DFT results

[DFT (LDA)] Mo3WIr2Ni2 (space group No. 42) (remark: doubtful: it includes the strain energy of another functional's geometry): mixing enthalpy with respect to Pmmm Mo2IrNi and Pmmm W2IrNi = -2.131 meV/atom